DFT results

crystal; space group; theory; optical absorption per unit volume of a small spherical particle in water between 400 and 700 nm [μm²/μm³]; optical absorption per unit volume of a small spherical particle in water between 700 and 1350 nm [μm²/μm³]
Nb2NiSe6 (niobium nickel selenide); #12; r2SCAN+rVV10; 11; 4.1
B2 W0.5Mo0.5; -; r²SCAN; 9.6; 4.7
Zr2Cu2GeSiP2; P-4m2; r²SCAN; 12; 4.8
Zr-Cu-Al compound Zr6CuAl; #139; r²SCAN; 16; 4.4
Rb9Au3O2 (rubidium gold oxide); #164; r²SCAN; 7.5; 22
Ti10PdSb5; I422; r²SCAN; 16; 6.0
Ti-Mo-Rh compound Ti2MoRh; #123; r²SCAN; 12; 3.6
C2NZr3; #15; r²SCAN; 13; 16
PaPuSe4 (protactinium plutonium selenide); #123; r2SCAN+rVV10; 12; 2.4
Sr2AlSi3 (strontium aluminum silicide); #44; r²SCAN; 18; 8.1
Mg-Ru-Sn compound MgRu2Sn; #123; r²SCAN; 17; 11
La4P3S; #65; r2SCAN+rVV10; 9.9; 10
Zr2NbC2 (zirconium niobium carbide); #12; r²SCAN; 15; 7.1
Sc3RuAl3Si2 (scandium ruthenium aluminum silicide); #189; r²SCAN; 10; 4.1
Hf-Ti-Os compound HfTi4Os; #12; r²SCAN; 10; 4.9
Hf-Nb-Pd compound Hf2Nb2Pd; #139; r²SCAN; 13; 4.5
Ti2NbZn2; P-1; r²SCAN; 12; 4.6
Ge2La5P2; #64; r2SCAN+rVV10; 14; 7.9
Mg4Ga5Al2; P2/m; r²SCAN; 7.2; 1.2
La-Y-Cu-Ga compound LaYCu2Ga2; #164; r²SCAN; 24; 6.7
CaIr2Al10; Cmcm; r²SCAN; 9.3; 3.2
LaAuZn2Al; Imm2; r²SCAN; 20; 5.5
Ca-Cu-In compound Ca2CuIn3; #25; r²SCAN; 24; 3.4
BaAg3Si2; C2/m; r²SCAN; 23; 7.2